First-principles data

r2SCAN run on YMg5Pd2 (No. 71) finished: reflectivity at 450 nm = 65 %, reflectivity at 550 nm = 71 %, reflectivity at 633 nm = 76 %, reflectivity at 650 nm = 76 %
r2SCAN run on Y3Mg3RhPdCu (No. 174) finished: reflectivity at 450 nm = 53 %, reflectivity at 550 nm = 57 %, reflectivity at 633 nm = 59 %, reflectivity at 650 nm = 60 %
r2SCAN run on ZnGa5O8 (No. 216) finished: reflectivity at 450 nm = 4 %, reflectivity at 550 nm = 1 %, reflectivity at 633 nm = 11 %, reflectivity at 650 nm = 16 %
r2SCAN run on Ni5Zn2As (No. 139) finished: reflectivity at 450 nm = 47 %, reflectivity at 550 nm = 59 %, reflectivity at 633 nm = 65 %, reflectivity at 650 nm = 66 %